Simulation summary

| formula | symmetry | case | theory | remark | result |
|---|---|---|---|---|---|
| NbO$_2$ | - | two-dimensional (2D) nanosheet, -1.6% uniaxial strain along a shortest lattice vector | PW91 | doubtful: the cells may differ in a second way, such as a distortion that only some of them made, so their differences needn't come from the stated change | mean density of states in a window of roughly ±0.2 eV centred on E$_F$ 0.519 states/eV per atom |
| Pt$_2$PdGe$_2$ | Amm2 | at 2.5 GPa | PBEsol | - | mean density of states in a window of roughly ±0.2 eV centred on E$_F$ 0.381 states/eV per atom |
| Ta$_2$W | Fmmm | +1.5% uniaxial strain along [100], other dimensions held | PBEsol+SOC | - | mean density of states in a window of roughly ±0.2 eV centred on E$_F$ 0.942 states/eV per atom; ⟨v$_F$⟩ 5.378 10⁵ m/s |
| Ag$_5$NiSn$_2$ | Pmm2 | +6.75% shear strain between [001] and [010] | PBE | - | mean density of states in a window of roughly ±0.2 eV centred on E$_F$ 0.355 states/eV per atom |